First-principles data

1. Ga4PN3 (space group P-43m), 15 GPa: GFN1-xTB (tight binding) lowest optical phonon at the zone centre (negative if imaginary) 88.53 cm⁻¹